{"formula": "monoclinic Ge7 Si1", "sg": "C2/m", "case": "(001) in-plane biaxial strain of +1%", "xc": "HSE06@PBE", "theoretical bandgap [eV]": 0.65}
{"formula": "orthorhombic Al1 B1 N1 P1", "sg": "Pmc2_1", "xc": "DFT-PBEsol", "Hill shear modulus [GPa]": 84.79, "polycrystalline Young's modulus (Hill) [GPa]": 217.8, "ν_VRH": 0.284, "v_L (polycrystal) [km s⁻¹]": 9.712, "polycrystalline transverse sound velocity [km s⁻¹]": 5.331}
{"formula": "trigonal Ge2 Si1 Sn1", "sg": "P3m1", "xc": "DFT-PBEsol", "volume per atom [A^3/atom]": 24.8}
{"formula": "tetragonal Hf1 O8 Zr3", "sg": "P-42m", "case": "(110) in-plane biaxial strain of -2%", "xc": "DFT-PBEsol", "remark": "doubtful", "directional harmonic mean hole mass ⟨1/m_h*⟩⁻¹ [m0]": 1.343}